* Na2HTeSO5F3 (P21/c): r2SCAN shifted to the HSE06 gap E_onset (direct absorption, α = 1/μm) 5.70 eV, computed blueshift of the absorption onset from the bandgap 0.13 eV, E_onset (direct absorption, α = 10/μm) 6.03 eV, coefficient of direct absorption for 589 nm light 0.00 per μm, ideal solar cell efficiency for a 0.5 μm thick absorber with direct absorption only 0.0 %
* tetragonal Na2CoP2O7: r2SCAN+U shifted to the HSE06 gap E_onset (direct absorption, α = 1/μm) 5.27 eV, computed blueshift of the absorption onset from the bandgap 0.13 eV, E_onset (direct absorption, α = 10/μm) 6.38 eV, coefficient of direct absorption for 589 nm light 0.00 per μm, ideal solar cell efficiency for a 0.5 μm thick absorber with direct absorption only 0.0 %
* Cd2V2O7 (P-1): r2SCAN shifted to the HSE06 gap E_onset (direct absorption, α = 1/μm) 4.20 eV, computed blueshift of the absorption onset from the bandgap 0.04 eV, E_onset (direct absorption, α = 10/μm) 4.42 eV, coefficient of direct absorption for 589 nm light 0.00 per μm, ideal solar cell efficiency for a 0.5 μm thick absorber with direct absorption only 0.0 %
* La2Bi4O9 (P-3c1): r2SCAN shifted to the HSE06 gap with spin–orbit coupling E_onset (direct absorption, α = 1/μm) 3.16 eV, computed blueshift of the absorption onset from the bandgap 0.46 eV, E_onset (direct absorption, α = 10/μm) 3.51 eV, coefficient of direct absorption for 589 nm light 0.00 per μm, ideal solar cell efficiency for a 0.5 μm thick absorber with direct absorption only 2.9 %
* KGaCl4 (Pnma): r2SCAN+rVV10 shifted to the HSE06 gap E_onset (direct absorption, α = 1/μm) 6.14 eV, computed blueshift of the absorption onset from the bandgap 0.11 eV, E_onset (direct absorption, α = 10/μm) 6.59 eV, coefficient of direct absorption for 589 nm light 0.00 per μm, ideal solar cell efficiency for a 0.5 μm thick absorber with direct absorption only 0.0 %
* donpeacorite (MgMnSi2O6): r2SCAN+U shifted to the HSE06 gap E_onset (direct absorption, α = 1/μm) 5.83 eV, computed blueshift of the absorption onset from the bandgap 1.02 eV, E_onset (direct absorption, α = 10/μm) 7.32 eV, coefficient of direct absorption for 589 nm light 0.00 per μm, ideal solar cell efficiency for a 0.5 μm thick absorber with direct absorption only 0.0 %
* CrTaO4 (C2/m): r2SCAN+U shifted to the HSE06 gap E_onset (direct absorption, α = 1/μm) 4.24 eV, computed blueshift of the absorption onset from the bandgap 0.18 eV, E_onset (direct absorption, α = 10/μm) 4.40 eV, coefficient of direct absorption for 589 nm light 0.00 per μm, ideal solar cell efficiency for a 0.5 μm thick absorber with direct absorption only 0.0 %
* Na2Pb3Cl8 (C2/m): r2SCAN+rVV10 shifted to the HSE06 gap E_onset (direct absorption, α = 1/μm) 4.49 eV, computed blueshift of the absorption onset from the bandgap 0.11 eV, E_onset (direct absorption, α = 10/μm) 4.92 eV, coefficient of direct absorption for 589 nm light 0.00 per μm, ideal solar cell efficiency for a 0.5 μm thick absorber with direct absorption only 0.0 %
* NaBaYCl6 (P-31c): r2SCAN+rVV10 shifted to the HSE06 gap E_onset (direct absorption, α = 1/μm) 6.77 eV, computed blueshift of the absorption onset from the bandgap 0.08 eV, E_onset (direct absorption, α = 10/μm) 6.87 eV, coefficient of direct absorption for 589 nm light 0.00 per μm, ideal solar cell efficiency for a 0.5 μm thick absorber with direct absorption only 0.0 %
* CaV(PO4)2 (C2/m): r2SCAN+U shifted to the HSE06 gap E_onset (direct absorption, α = 1/μm) 3.66 eV, computed blueshift of the absorption onset from the bandgap 0.52 eV, E_onset (direct absorption, α = 10/μm) 4.07 eV, coefficient of direct absorption for 589 nm light 0.00 per μm, ideal solar cell efficiency for a 0.5 μm thick absorber with direct absorption only 1.3 %
* K3LaGe2O7 (P63/mmc): r2SCAN shifted to the HSE06 gap E_onset (direct absorption, α = 1/μm) 5.61 eV, computed blueshift of the absorption onset from the bandgap 0.79 eV, E_onset (direct absorption, α = 10/μm) 6.30 eV, coefficient of direct absorption for 589 nm light 0.00 per μm, ideal solar cell efficiency for a 0.5 μm thick absorber with direct absorption only 0.0 %
* UTa3O10 (Fddd): r2SCAN+U shifted to the HSE06 gap E_onset (direct absorption, α = 1/μm) 4.93 eV, computed blueshift of the absorption onset from the bandgap 1.67 eV, E_onset (direct absorption, α = 10/μm) 5.44 eV, coefficient of direct absorption for 589 nm light 0.00 per μm, ideal solar cell efficiency for a 0.5 μm thick absorber with direct absorption only 0.3 %